Computed values

r²SCAN+rVV10 run on GeSi7 (P-43m), (100) surface, another cut (remark: may be polar) finished: γ_surf = 1.54 J/m²
r²SCAN+rVV10 run on SbPO2F6 (P-1), (01-1) surface finished: γ_surf = 0.17 J/m²
r2SCAN run on Ba8La15WO32 (barium lanthanum tungsten oxide) (R-3m), (11-20) facet (remark: may be polar) finished: γ_surf = 0.78 J/m²
r2SCAN run on Lu3Fe7Co2 intermetallic (R-3m), (02-21) facet finished: γ_surf = 1.93 J/m²
r2SCAN run on Zr5CuBi3 intermetallic (P6_3/mcm), (0001) facet finished: γ_surf = 1.29 J/m²
r2SCAN run on Sr8Pd23MoO32 (strontium palladium molybdenum oxide) (I-4m2), (1 0 1) facet finished: γ_surf = 1.42 J/m²
r2SCAN run on ThMn2Co3 intermetallic (P6/mmm), (21-30) facet finished: γ_surf = 1.76 J/m²
r2SCAN run on Na3SrTa4O12 (sodium strontium tantalum oxide) (Amm2), (0 1 0) facet finished: γ_surf = 1.27 J/m²
r²SCAN+rVV10 run on Li3Ag3Sn intermetallic (P6_3/m), (41-50) facet finished: γ_surf = 0.90 J/m²
r2SCAN run on Y6GaSe5 (C2/m), (131) surface finished: γ_surf = 0.66 J/m²
r2SCAN run on BaB4Se7 (Pmn2_1), (0 1 0) facet finished: γ_surf = 0.35 J/m²
r2SCAN run on bcc cobalt, (1 0 0) facet finished: γ_surf = 2.68 J/m²; vs measured: Co (Fm-3m): mean surface energy 1.95 J/m² (solid at melting point)